According to HISS, V_O with added H near the a-Al2O3/a-InGaZn4O7 interface (z = 0.1 Å into amorphous Al2O3, with z = 0 at interface 1) (remark: one site in one model; one charge is only metastable; the glass itself may hold the carrier; the passivant doesn't stay bonded at the defect; a nearby site is lower; a lower state of another sort isn't counted; includes a wider rearrangement of the stack; its depth differs with its charge; the same calculation in HSE06 missed its lab check) has an Et − Ev (+3/+2), a-InGaZn4O7 of 4.37 eV.
According to r²SCAN, O_i near the a-HfO2/a-InGaZn4O7 interface (3.1 Å into the amorphous InGaZn4O7 from interface 1, bonded to 1 Ga + 1 In + 2 Zn at charge 0, bonded to 1 Ga + 1 In + 2 Zn at charge -2) (remark: one site in one model; the glass itself may hold the carrier; includes a wider rearrangement of the stack; the same calculation in HSE06 missed its lab check) has an Et − Ev (0/-2), a-InGaZn4O7 of 0.94 eV.